DFT results

reaction Ir(hfac)(CO)2* → Ir(hfac)(CO)* + CO* on Ir(111) precovered with 5.6 NH per nm², 1.61 nm² cell, hfac: hexafluoroacetylacetonate by harmonic transition-state theory on rev-vdW-DF2 (remark: this method missed its lab check on clean surfaces' barriers; the layer rearranges into a lower form than its reference; the layer has a lower arrangement that the search missed; the barrier may be too high, as the path starts above the reactants' lowest state; counts from the reactant's rearranged layer; the top may be too high, as its layer is in a higher form than the reactant's; the search may have missed a lower arrangement of the layer; may be too fast, as any rise to the separated fragments isn't counted) -> log10 k<sub>f</sub>(200 °C) in s⁻¹ 4.6, log10 k<sub>f</sub>(300 °C) in s⁻¹ 6.1, log10 k<sub>f</sub>(400 °C) in s⁻¹ 7.2
reaction N2H4* → 2 NH2* on Ru(0001) precovered with 3.1 Me-amd per nm², 1.59 nm² cell, Me-amd: N,N'-dimethylacetamidinate by harmonic transition-state theory on optB88-vdW//rev-vdW-DF2 (remark: the same calculation in rev-vdW-DF2 missed its lab check on clean surfaces' barriers) -> log10 k<sub>f</sub>(200 °C) in s⁻¹ 8.2, log10 k<sub>f</sub>(300 °C) in s⁻¹ 9.0, log10 k<sub>f</sub>(400 °C) in s⁻¹ 9.6, log10 of the reverse rate constant in s⁻¹ at 300 °C, per site at unit coverages -10.3